Computed values

Task: estimate the r2SCAN result for a Pd4Te(1 0 0) slab [Fdd2, orthorhombic].
Answer: surface energy 1.0 J/m2

Q: What does r2SCAN give for a LaRh6Si4(20-21) slab [P-6m2, hexagonal]?
A: The surface energy is 1.8 J/m2.